Q: What does r2SCAN+rVV10 give for Re on As's site in α-As2Te3 (C2/m) (on the 4i site with 6 Te neighbours at a mean 2.87 Å) (remark: this charge state isn't settled)?
A: The nearest-neighbor Re-Te distance (charge state +2) is 2.64 Å, the Re displacement from the ideal lattice site, charge state +2 is 0.17 Å, the nearest-neighbor Re-Te distance (charge state +1) is 2.63 Å, the Re displacement from the ideal lattice site, charge state +1 is 0.09 Å, the nearest-neighbor Re-Te distance (charge state 0) is 2.67 Å and the Re displacement from the ideal lattice site, charge state 0 is 0.15 Å.